Calculated properties

1. asymmetric Σ17 (1 $\bar{5}$ 5)/($\bar{7}$ $\bar{1}$ 1) boundary between fluorite CoSi$_2$ grains misoriented by 61.9° with oxygen in interstitial boundary sites, site ranked 11 of 77 from the most stable by a learned potential, 0.99 solute atoms per nm²: r2SCAN (remark: not checked against measurements; may depend on the cell's size) E$_{seg}$ (vs. most stable site in bulk CoSi$_2$, negative = bound) -0.44 eV